Calculated properties

[DFT (PBEsol)] Sn4C3Ge in No. 156, (11-20) face, d_slab = 9.4 Å (remark: doubtful: it includes the strain energy of another functional's geometry): surface energy σ = 1.0 J/m²